Computed values

## gas-phase dissociation Mo(NtBu)2Me2 → Mo(NtBu)2Me + CH3
r²SCAN-D4//ωB97X-D3(BJ) results
remark: not checked against measurements
dissociation energy at 0 K: 2.83 eV

## the gas-phase dissociation PdCp(allyl) → PdCp + allyl
ωB97M-V//ωB97X-D3(BJ) results
remark: not checked against measurements; a structure keeps a stray imaginary mode
dissociation energy at 0 K: 2.79 eV

## SiHBrI → SiHI + Br (gas phase)
PBE0-D3(BJ)//ωB97X-D3(BJ) results
remark: not checked against measurements
dissociation energy at 0 K: 2.84 eV

## GaH₂Br → GaH₂ + Br (gas phase)
B2GP-PLYP-D3(BJ)//ωB97X-D3(BJ) results
remark: not checked against measurements
dissociation energy at 0 K: 3.98 eV

## IrS₂ → IrS + S (gas phase)
CCSD(T)//ωB97X-D3(BJ) results
remark: not checked against measurements; some of this molecule's thresholds have a large triples correction
dissociation energy at 0 K: 4.08 eV

## the gas-phase dissociation GaHMe → GaMe + H
CCSD(T)//ωB97X-D3(BJ) results
remark: not checked against measurements
dissociation energy at 0 K: 1.56 eV

## the gas-phase dissociation Ir(MeCp)(CO)2 → Ir(CO)2 + MeCp
r²SCAN-D4//ωB97X-D3(BJ) results
remark: not checked against measurements
dissociation energy at 0 K: 4.04 eV

## RuI₂(CO)₃ → RuI(CO)₃ + I (gas phase)
B2GP-PLYP-D3(BJ)//ωB97X-D3(BJ) results
remark: not checked against measurements
dissociation energy at 0 K: 2.17 eV

## the gas-phase dissociation ZnCl(acac) → Zn(acac) + Cl, acac: acetylacetonato
PBE0-D3(BJ)//ωB97X-D3(BJ) results
remark: not checked against measurements
dissociation energy at 0 K: 4.54 eV

## unimolecular gas-phase decomposition of Li(OAc) to Li + OAc
ωB97M-V//ωB97X-D3(BJ) results
remark: not checked against measurements
dissociation energy at 0 K: 5.27 eV

## GeCl₂(PH₃) → GeCl(PH₃) + Cl (gas phase)
B2GP-PLYP-D3(BJ)//ωB97X-D3(BJ) results
remark: not checked against measurements
dissociation energy at 0 K: 3.89 eV

## gas-phase dissociation MoMe5 → MoMe4 + CH3
r²SCAN-D4//ωB97X-D3(BJ) results
remark: not checked against measurements
dissociation energy at 0 K: 1.14 eV

## the gas-phase dissociation SeH(NCO) → SeH + NCO
ωB97M-V//ωB97X-D3(BJ) results
remark: not checked against measurements
dissociation energy at 0 K: 2.43 eV

## the gas-phase dissociation WF4(OH) → WF3(OH) + F
r²SCAN-D4//ωB97X-D3(BJ) results
remark: not checked against measurements
dissociation energy at 0 K: 5.08 eV

## homolytic cleavage of the Be–Cl bond in gaseous BeCl
CCSD(T)//ωB97X-D3(BJ) results
remark: not checked against measurements
dissociation energy at 0 K: 3.84 eV

## gas-phase dissociation IrMe(CO)4 → Ir(CO)4 + CH3
ωB97M-V//ωB97X-D3(BJ) results
remark: not checked against measurements
dissociation energy at 0 K: 2.37 eV

## the gas-phase dissociation WF(NH2) → W(NH2) + F
r²SCAN-D4//ωB97X-D3(BJ) results
remark: not checked against measurements; a ground state's spin is unsure
dissociation energy at 0 K: 6.12 eV

## the gas-phase dissociation ZnCl(NEtMe) → ZnCl + NEtMe
ωB97M-V//ωB97X-D3(BJ) results
remark: not checked against measurements
dissociation energy at 0 K: 2.88 eV

## Si(SiH₃)Cl → Si(SiH₃) + Cl (gas phase)
CCSD(T)//ωB97X-D3(BJ) results
remark: not checked against measurements
dissociation energy at 0 K: 4.27 eV

## the gas-phase dissociation Ga(acac) → Ga + acac, acac: acetylacetonato
ωB97M-V//ωB97X-D3(BJ) results
remark: not checked against measurements
dissociation energy at 0 K: 4.29 eV

## the gas-phase dissociation RhCp(PMe3) → Rh(PMe3) + Cp
ωB97M-V//ωB97X-D3(BJ) results
remark: not checked against measurements; a ground state's spin is unsure
dissociation energy at 0 K: 2.90 eV

## the gas-phase dissociation MoO2Cl2(AsH3) → MoOCl2(AsH3) + O
r²SCAN-D4//ωB97X-D3(BJ) results
remark: not checked against measurements; a ground state's spin is unsure
dissociation energy at 0 K: 6.01 eV

## BeCl₂ → BeCl + Cl (gas phase)
PBE0-D3(BJ)//ωB97X-D3(BJ) results
remark: not checked against measurements
dissociation energy at 0 K: 5.43 eV

## RuH(PF₃)₂(g) dissociating to RuH(PF₃)(g) and PF₃(g)
PBE0-D3(BJ)//ωB97X-D3(BJ) results
remark: not checked against measurements
dissociation energy at 0 K: 1.71 eV

## the gas-phase dissociation MoCp2(OH)2 → MoCp(OH)2 + Cp
r²SCAN-D4//ωB97X-D3(BJ) results
remark: not checked against measurements; a ground state's spin is unsure
dissociation energy at 0 K: 2.41 eV

## gas-phase dissociation CHF=CF → CHF + CF, parent molecule: 1,2-difluorovinyl radical
r²SCAN-D4//ωB97X-D3(BJ) results
remark: not checked against measurements
dissociation energy at 0 K: 4.77 eV

## gas-phase dissociation n-C6H14 → CH3CHCH2CH2CH2CH3 + H, parent molecule: hexane
r²SCAN-D4//ωB97X-D3(BJ) results
remark: not checked against measurements
dissociation energy at 0 K: 3.91 eV

## gas-phase dissociation AlMe2(acac) → AlMe(acac) + CH3, acac: acetylacetonato
B2GP-PLYP-D3(BJ)//ωB97X-D3(BJ) results
remark: not checked against measurements
dissociation energy at 0 K: 3.70 eV

## the gas-phase dissociation InH2(NEt2) → InH(NEt2) + H
r²SCAN-D4//ωB97X-D3(BJ) results
remark: not checked against measurements
dissociation energy at 0 K: 2.89 eV

## IrF₃ → IrF₂ + F (gas phase)
B2GP-PLYP-D3(BJ)//ωB97X-D3(BJ) results
remark: not checked against measurements
dissociation energy at 0 K: 3.04 eV

## CF₃CHF → CF₃CF + H (gas phase), parent molecule: 1,2,2,2-tetrafluoroethyl radical
CCSD(T)//ωB97X-D3(BJ) results
remark: not checked against measurements
dissociation energy at 0 K: 4.06 eV

## SiFBrI₂ → SiFI₂ + Br (gas phase)
PBE0-D3(BJ)//ωB97X-D3(BJ) results
remark: not checked against measurements
dissociation energy at 0 K: 3.72 eV